[r²SCAN] reidite (ZrSiO4), evaluated at temperature T = 300 K: force from third-order IFCs as % of that from second-order IFCs at classical thermal displacements = 12, four-phonon scattering as a percentage of all scattering of heat-carrying phonons = 2, Wigner coherence term as a percentage of total κL = 2
[r²SCAN] orthorhombic ZrO2 [Pnma], evaluated at temperature T = 600 K: force from third-order IFCs as % of that from second-order IFCs at classical thermal displacements = 17, four-phonon scattering as a percentage of all scattering of heat-carrying phonons = 8, Wigner coherence term as a percentage of total κL = 10